Computed values

| Formula | Symmetry | System | Functional | Remark | Result |
|---|---|---|---|---|---|
| GeCl(CH<sub>3</sub>)<sub>3</sub> + Al(CH<sub>3</sub>)<sub>3</sub> → Ge(CH<sub>3</sub>)<sub>4</sub> + Al(CH<sub>3</sub>)<sub>2</sub>Cl (gas-phase ligand exchange) | - | - | PW6B95-D3(BJ)//ωB97X-D3(BJ) | not checked against measurements | 298 K reaction enthalpy -64.0 kJ/mol |
| α-quartz SiO2(10-10) with 7.6 vicinal silanols per nm², after adsorbing 0.8 HCl per nm² | - | 1.31 nm² cell | rev-vdW-DF2//r²SCAN+rVV10 | - | modification-induced vacuum level shift, measured against the potential deep inside the slab 0.14 eV |
| CH<sub>3</sub>CCHCCH<sub>3</sub>(ads) → CH<sub>3</sub>CCHCCH<sub>2</sub>(ads) + H(ads) on Al-terminated Ni<sub>2</sub>Al<sub>3</sub>(10-11) | - | - | optB88-vdW//rev-vdW-DF2 | not checked against measurements | reaction energy at infinite separation of the adsorbed species 0.02 eV |
| the reaction CH* → C* + H* on Si-terminated tetragonal WSi2(112) precovered with 4.8 F per nm² | - | 1.24 nm² cell | harmonic transition-state theory on rev-vdW-DF2 | this method missed its lab check on clean surfaces' barriers; the surface itself rearranges | 200 °C forward rate constant, log10(k/s⁻¹) -4.5; 300 °C forward rate constant, log10(k/s⁻¹) -1.3; 400 °C forward rate constant, log10(k/s⁻¹) 0.9; common logarithm of the rate constant of the back reaction in s⁻¹ per site, at 300 °C and unit coverages 7.7 |
| O monovacancy near the interface of Al<sub>2</sub>O<sub>3</sub>-capped, As-terminated GaAs(001) | - | 5.9 Å into the amorphous Al2O3 from interface 1, the upper As-terminated (001) face of GaAs against Al2O3, at a site bonded to 3 Al | TASK | one site in one model; shallow levels aren't counted | q (E<sub>VBM</sub> ≤ E<sub>F</sub> ≤ E<sub>CBM</sub>, GaAs) 0.00 e |
| m-ZrO<sub>2</sub> | - | zirconium-site palladium (Pd<sub>Zr</sub>), net spin 1 μB at charge -1 and 0 μB at charge -2, in a metastable form at charge -1 | HISS | - | ΔQ (-1/-2) 4.41 amu^½ Å; max. atomic displacement, -1/-2 0.36 angstrom |
| gas-phase formation of IrCl(PF3)4 and H2 from IrH(PF3)4 and HCl by protonolysis | - | - | r²SCAN-D4//ωB97X-D3(BJ) | the same calculation in ωB97M-V missed its lab check on transition metals' reaction enthalpies | 298 K reaction enthalpy 15.2 kJ/mol |
| wurtzite AlN | P63mc | B on Al's site next to Be on Al's site, charge 0, spin 1/2, about C1 symmetry, nucleus: N with 1 B at 1.67 Å and 3 Al at 1.93 to 1.94 Å, 2.5 Å from the atom with the most spin | HSE06 | - | nitrogen-14 hyperfine interaction tensor eigenvalue closest to zero 10.6 MHz; ¹⁴N principal hyperfine coupling constant (middle by magnitude) 10.7 MHz; ¹⁴N hyperfine A-tensor eigenvalue with the largest absolute value 24.8 MHz; core-polarization contribution to the ¹⁴N isotropic hyperfine coupling constant -4.42 MHz |
| fluorinated bixbyite Y2O3(111), with 3.1 F per nm² | - | reaction YH2* + F* → Y vacancy + YH2F(g) at a top Y atom (originally bonded to 3 O and 3 F), 1.94 nm² cell | r²SCAN+rVV10 | not checked against measurements | desorption energy (E<sub>des</sub>) of the etch product 8.67 eV |
| CH<sub>3</sub>CH<sub>2</sub>CH<sub>2</sub>C* → CH<sub>3</sub>CH<sub>2</sub>CHC* + H* on Si-terminated HfSi(210) (b < c < a) | - | - | rev-vdW-DF2 | - | C–H distance in the transition state, breaking bond 1.67 angstrom; imaginary frequency of the transition state (magnitude, rigid slab) 941 cm^-1; transition-state net Bader charge of the adsorbate -1.66 e; zero-point energy correction to the forward activation energy -0.15 eV |
| cubic ordered Ga<sub>0.75</sub>Al<sub>0.25</sub>P | P-43m, no. 215 | gallium-site cadmium (Cd<sub>Ga</sub>), an ordered alloy | r²SCAN | - | QTAIM charge of the Cd atom with the defect in the 0 charge state 0.59 e; QTAIM charge of the Cd atom with the defect in the -1 charge state 0.58 e |
| 4H-SiC | - | platinum in an interstitial position (Pt<sub>i</sub>), 4H polytype, charge +1, spin 1/2, about C1 symmetry, nucleus: Si with 4 C at 1.85 to 1.93 Å and 1 Pt at 2.53 Å, 1.87 Å from the atom with the most spin | HSE06 | the isotropic part lacks core polarization | ²⁹Si isotropic hyperfine coupling constant 15.4 MHz; axial spin-dipolar term b of the ²⁹Si A-tensor (A∥ = a<sub>iso</sub> + 2b) 0.81 MHz |
| dissociation of adsorbed MoO<sub>2</sub>Br<sub>2</sub> into adsorbed MoO<sub>2</sub>Br and Br on the I-covered, Si-terminated Mo<sub>3</sub>Si(110) surface (5.9 I nm⁻²) | - | 1.35 nm² cell | harmonic transition-state theory on optB88-vdW//rev-vdW-DF2 | the same calculation in rev-vdW-DF2 missed its lab check on clean surfaces' barriers; the barrier may be far too high, as the path may not begin at the reactant's lowest pose; the layer rearranges into a higher form than its reference, and a lower one may exist; only an estimate, as no saddle converged; may be too fast, as any rise to the separated fragments isn't counted | log10 of the reactive uptake coefficient at 300 °C, excluding site blocking by the layer -4.6 |
| amorphous oxide of Ga and Zn in the atomic ratio 5:1 | - | Ga atom (bonded to 5 O at 1.83 to 1.98 Å), defect-free, quenched sample 4 | r²SCAN | such values missed their lab check; a learned potential made the glass | ⁷¹Ga quadrupole coupling C_Q (eQV_zz/h) -6.8 MHz; quadrupolar asymmetry 0.40 |
| amorphous mixed oxide of indium, gallium and zinc in the atomic proportions 3:2:1 | - | In atom (with a share of the trapped electrons; neighbours O at 2.16, 2.18, 2.22, 2.33 and 2.50 Å; nearest metal In at 2.90 Å; 1.94 Å from the defect) at an O vacancy (charge 0; the missing O was bonded to 3 In; nearest metals In at 1.9 Å, In at 1.9 Å, In at 2.5 Å, In at 3.0 Å and Ga at 3.4 Å) | LAK ΔSCF on r²SCAN geometries | not checked against measurements; a learned potential made the glass | ΔBE(In 3d) relative to the In mean in the defect-free film -0.32 eV |
| α-Al<sub>2</sub>O<sub>3</sub> | R-3c, no. 167 | calcium–hafnium complex (Ca<sub>Al</sub>–Hf<sub>Al</sub>), charge -1, spin 1/2, about C3 symmetry, nucleus: O with 4 Al at 1.86 to 1.98 Å, 3.41 Å from the atom with the most spin, mean of 3 alike | r²SCAN on HSE06 geometries | - | quadrupolar coupling constant χ of oxygen-17 2.16 MHz; net unpaired spin inside the atomic Voronoi polyhedron 0.017 electrons |